Formula; Space group; Method; Result
Sn2La4P; C2/m; r2SCAN; "plasma frequency 2.12 eV; rms Fermi velocity 2.91 ×10⁵ m/s; resistivity times mean free path 34.6 ×10⁻¹⁶ Ω m²; lowest plasma frequency 1.52 eV; highest plasma frequency 2.52 eV; resistivity times mean free path along best axis 27.1 ×10⁻¹⁶ Ω m²"
manganese aluminum; I41/amd; r2SCAN; "resistivity times mean free path along worst axis 19.3 ×10⁻¹⁶ Ω m²; spin polarisation of current 54 %"
Ru2MnTa; Fm-3m; r2SCAN; "unscreened plasma energy of free electrons 3.93 eV; lowest plasmon 10.57 eV; sunlight absorbed by an opaque piece 43 %; daylight through a 10 nm film 14 %; mean interband ε2 from 800 to 2500 nm 28"
BiBrCl4; C2/c; r²SCAN shifted to the HSE06 gap + SOC; "refractive index at long wavelengths 2.09; electronic permittivity 4.36; refractive index at 589 nm 2.20; birefringence at long wavelengths 0.475; birefringence at 589 nm 0.561; Abbe number 12"
Y2CuAl3; Cm; r2SCAN; "magnetisation 0.052 T; spin polarisation at Fermi level 35 %"
TiMnLi2O4; I-4m2; HSE06; computed least direct gap 1.35 eV
Sn5Pd6La3; Pmmn; r2SCAN; volume 22.2 Å³/atom
Li3Mg2OsO6; C2/m; r2SCAN; "nearest neighbours (Os–O) 1.98 Å; nearest neighbours (Mg–O) 2.07 Å; nearest neighbours (Li–O) 2.11 Å"
Zr4PN3; P63/mmc; r2SCAN; resistivity times mean free path along worst axis 33.9 ×10⁻¹⁶ Ω m²
AlY3Te; C2/m; r²SCAN+rVV10; computed band gap 0.00 eV
Ga3ZnNb12; Pmmm; r2SCAN; states at the Fermi level 1.30 per eV per atom
ZrTiMoPt; F-43m; r2SCAN; "colour CIELAB (L*) 80; colour CIELAB (a*) 0.00; colour CIELAB (b*) -7; colour CIELAB (C*) 7"
Sn4Mg2Sr3; C2/m; r2SCAN; "mean Bader charge (Sr) 1.35 e; mean Bader charge (Mg) 1.42 e; mean Bader charge (Sn) -1.72 e"
LaRh2GeBi; P4/nmm; r2SCAN; "shear modulus 36.4 GPa; Young's modulus 99.0 GPa; Poisson ratio 0.36; density 9.89 g/cm³; hydrostatic bulk modulus 118 GPa; universal anisotropy index 0.57"
Pr6Fe13Hg; I4/mcm; r2SCAN; site moments without 4f moments (Hg) 0.10 μB
ZnMg2Ca; Cmcm; r2SCAN; states at the Fermi level 0.52 per eV per atom